Simulation summary

We ran HSE06 on tetragonal Ag3CuIn4Te8 (#81) and found that its calculated Eg is 1.0 eV. When monoclinic Cd3PI3 (#6) is calculated with TASK, the calculated Eg is 2.7 eV.